DFT results

CHCHC(O)CCHC(a) → CCHC(O)CCHC(a) + H(a) on the Mo(110) facet by r2SCAN+rVV10//rev-vdW-DF2 (remark: the same calculation in rev-vdW-DF2 missed its lab check) → activation energy from the adsorbed reactant 0.90 eV
CH₄(a) → CH₃(a) + H(a) on the Ru(0001) facet by rev-vdW-DF2 (remark: this method missed its lab check) → activation energy from the adsorbed reactant 0.64 eV, Ea,app (from the gas-phase reactant) 0.52 eV
reaction Cu(hfac)2* → Cu(CF3C(O)CC(CF3)O)(hfac)* + H* on Cu(111), hfac: hexafluoroacetylacetonate by r2SCAN+rVV10//rev-vdW-DF2 (remark: the same calculation in rev-vdW-DF2 missed its lab check; the barrier may be too low, as DFT didn't follow the whole path) → activation energy from the adsorbed reactant 1.09 eV, Ea,app (from the gas-phase reactant) -0.99 eV
loss of one H atom from adsorbed HCOOH to the Rh(111) surface, leaving HCOO* and H*, at a carbon precoverage of 4.0 atoms per nm², 1.01 nm² cell by RPBE//rev-vdW-DF2 → activation energy from the adsorbed reactant 0.74 eV, activation energy of the reverse reaction from the separately adsorbed products 0.78 eV
CCHO(a) → HCO(a) + C(a) on the iridium (111) surface by optB88-vdW//rev-vdW-DF2 (remark: the same calculation in rev-vdW-DF2 missed its lab check) → activation energy from the adsorbed reactant 0.74 eV
the reaction CH3CH2CH2* → CH3CH2CH* + H* on Si-terminated C54-TiSi2(111) by r2SCAN+rVV10//rev-vdW-DF2 (remark: the same calculation in rev-vdW-DF2 missed its lab check) → activation energy from the adsorbed reactant 0.92 eV
reaction cyclo[CH2CH2CH2CH2CH2]* → cyclo[CH2CH2CH2CH2CH]* + H* on Si-terminated hexagonal MoSi2(10-11) by rev-vdW-DF2 (remark: this method missed its lab check; the barrier may be too low, as DFT didn't follow the whole path) → activation energy from the adsorbed reactant 1.40 eV, Ea,app (from the gas-phase reactant) 0.96 eV